DFT results

formula & case & functional & remark & reaction enthalpy at 298 K [eV] \\
\hline
reaction 1/2 [RhCl(PF3)2]2(g) + 1/6 SiH4(g) → Rh(s) + 2 PF3(g) + 1/6 SiCl2(g) + 2/3 HCl(g) & - & CCSD(T) with measured sublimation enthalpies & - & 0.92 \\
reaction MoH2(EtCp)2(g) + 2 (CH3)3CNH2(g) → Mo(s) + 2 CH3CN(g) + 9 C2H4(g) & - & ωB97M(2) with measured sublimation enthalpies & the same calculation in ωB97M-V missed its lab check & 8.06 \\
reaction Ru(C6H6)(chd)(g) + 12 O2(g) → Ru(s) + 12 CO2(g) + 7 H2(g) & chd: 1,3-cyclohexadiene & ωB97M-V with measured sublimation enthalpies & this method missed its lab check & -50.71 \\